ordered Cs0.5Na0.5S in Imm2
functional: GGA-PBEsol
electron effective mass: 0.65 m_e

Ra2SrSeS2 in C2/c
functional: optB88-vdW
remark: doubtful: it includes the strain energy of another functional's geometry
formation energy: -2.18 eV/atom

WMoRhAl9 in P312
functional: LDA
density of states within about 0.4 eV of the Fermi level: 0.352 states/eV per atom

Zr2As2O in C2/m
functional: MS0
density of states within about 0.2 eV of the Fermi level: 0.169 states/eV per atom

ordered Mg0.5Cd0.5Se0.75Te0.25 in Pm
functional: evGW@r2SCAN
calculated band gap: 2.58 eV

Ra3Sr3Se2O4 in P-1
functional: r²SCAN
remark: doubtful
hole mass (harmonic mean over directions): 1.048 m_e

ordered NaCd0.5Zn1.5Al0.5Ga0.5S4 in P1, lattice fixed to that of Ag2CdZn3AlGaS8
functional: GGA-PBEsol
lowest optical phonon at the zone centre (negative if imaginary): 46.18 cm⁻¹
mean electronic relative permittivity: 5.212
long-wavelength refractive index (mean over directions): 2.283

PbVO2H in P4/mmm
functional: GGA-PBEsol
remark: not the ground state; doubtful
bulk modulus: 130 GPa